Ag₂NiW₃ in P4/mmm; r2SCAN+rVV10; formation enthalpy: 0.54 eV atom⁻¹
Mg₂Ni₃O₈ in C2/m; HSE06 hybrid DFT; formation enthalpy: -1.39 eV atom⁻¹